The (10-10) surface of trigonal BaSn2Te3 [P-3m1, no. 164] (slab thickness = 15.9 Å) was studied in optB88-vdW, where its CBM depth below vacuum equals 3.94 eV. The (010) surface of CaLaAgSe3 [P21/m] (8.3 Å film) was studied in N12-SX, where its CBM depth below vacuum equals 3.16 eV. Within HSE, trigonal V10Si6C [P-31m, no. 162] is found to have a mean density of states in a window of roughly ±0.4 eV centred on E_F of 0.481 states/eV per atom. Within HSE, Pd_Pt in trigonal YPt2B [P3212, no. 153] (1 in every 18 substituted) is found to have a calculated energy gap between occupied and unoccupied states of 0.000 eV. Within r2SCAN+D3(BJ), hexagonal ordered W0.25Mo0.75S2 [P-6m2, no. 187] is found to have a lattice parameter a of 3.169 Å and a lattice parameter c of 24.68 Å. The (11-20) surface of Ti2RhC [R-3m] (4.4 Å film) was studied in r²SCAN, where its workfunction equals 3.73 eV. Within TASK, the (11-20) surface of hexagonal Li2Ba2SbBi [P-6m2, no. 187] (slab thickness = 4.9 Å) is found to have an E_vac − E_VBM of 2.43 eV. Within r2SCAN+D3(BJ), W_Mo in monoclinic Sn2Mo2S7Te [Cm, no. 8] (1 in every 6 substituted) (remark: doubtful: it includes the strain energy of another functional's geometry) is found to have a substitution energy E_sub of 0.16 eV. Within rev-vdW-DF2, a neutral Li interstitial in Li2SrSnSe4 [I-42m] (32-atom cell) is found to have a calculated maximum gap around the Fermi energy of 1.526 eV and a calculated energy gap between occupied and unoccupied states of 0.000 eV. Within r²SCAN, neutral Cu_i in Ni3TeO6-type Mn2FeWO6 (40 atoms per supercell, pure elements as reference) (remark: doubtful: the reference from which the result counts may be unsound) is found to have an E_f of 3.09 eV. Pd_Al in beta-aluminum titanate [Cmcm, no. 63] (25% Pd-doped) was studied in RS-DDH, where its calculated maximum gap around the Fermi energy equals 2.806 eV, its calculated energy gap between occupied and unoccupied states equals 2.806 eV, its cell spin magnetic moment equals 1 Bohr magnetons and its largest on-site spin moment equals 0.632 Bohr magnetons. Cu_Ca in trigonal CaInAlF6 [P312, no. 149] (1 in every 6 substituted) was studied in SevenNet-l3i5 (machine-learned potential), where its substitution energy E_sub equals 6.71 eV.